Compound	Symmetry	System	Method	Remark	Theoretical smallest direct gap [eV]
RbZnP	P-6m2	(11-20) surface, 8.1 Å film	HSE06	-	1.890
HCdOF	Pmn2_1	-	HSE06	-	3.801
Hf5S6Se4	C2/m	sheet, 1 layer	rVV10	-	0.994
IrBiS	Pca2_1	-	MVS	-	1.564
RhSbSe4	C2/m	sheet, 1 layer	r2SCAN+D3(BJ)	-	1.137
In3GaTeSe3	Pm	sheet, 1 layer	HSE06+D3(BJ)	-	2.481
KCdSbCl6	P312	-	HSE06	-	4.316
Ge3Si2C(11-20) slab	P3m1	9.3 Å film	HSE06	doubtful: the gap is so narrow that the bands may be crossed or inverted	0.241